* Cu<sub>7</sub>In (Fm-3m), neutral In vacancy, calculated in a cell of 32 atoms: PBEsol electronic density of states near the Fermi level (within about 0.4 eV) 0.302 states/eV per atom
* (0001) PtNi<sub>2</sub>Cu<sub>3</sub> surface (R-3m), slab thickness = 12.5 Å: r2SCAN+rVV10 net magnetization 0.2 Bohr magnetons per atom
* CaSc<sub>4</sub>Pd<sub>5</sub>, slab cut parallel to the (110) plane, thickness ≈ 9 Å, indices referred to the ordered cell, La substituted for the outermost Ca: PBEsol electronic density of states near the Fermi level (within about 0.2 eV) 0.644 states/eV per atom
* Sr<sub>4</sub>Mg<sub>2</sub>BiP<sub>3</sub> (Cm): PET-OMat-S (machine-learned potential) bulk modulus K 39 GPa